Compound & Case & Method & Remark & ⁷¹Ga quadrupole coupling constant (C_Q) [MHz] & Electric field gradient asymmetry parameter \\
\hline
a-Ga2O3 & Ga atom (bonded to 4 O; 3.37 Å from the defect) at an O vacancy holding two H (charge +2; as one H on metal and a hydroxyl; the missing O was bonded to 3 Ga; nearest metals Ga at 1.7 Å, Ga at 2.1 Å, Ga at 2.9 Å, Ga at 3.3 Å and Ga at 3.4 Å) & r2SCAN & such values missed their lab check; a learned potential made the glass & 21.2 & 0.25 \\
amorphous In-Ga mixed oxide with a molar In-to-Ga ratio of 1:2 & Ga atom (bonded to 5 O; 3.30 Å from the defect) at an O vacancy (charge +2; the missing O was bonded to 2 In and 1 Ga; nearest metals Ga at 2.0 Å, In at 2.1 Å, In at 2.5 Å, In at 3.0 Å and In at 3.2 Å) & r2SCAN & such values missed their lab check; a learned potential made the glass & 16.0 & 0.54 \\